DFT results

formula	space group	theory	remark	max. atomic moment [Bohr magnetons]	spontaneous magnetization [T]	absolute DOS spin polarization at EF [%]
cubic intermetallic Sc₆Cu₁₆Al₇	Fm3̄m	r2SCAN	the magnetic order is undecided	0.06	0.03	4